First-principles data

| compound | symmetry | method | average volume per atom [A^3/atom] |
|---|---|---|---|
| Cu6W5S10Br6 | Cm, monoclinic | r²SCAN+rVV10 | 20.7 |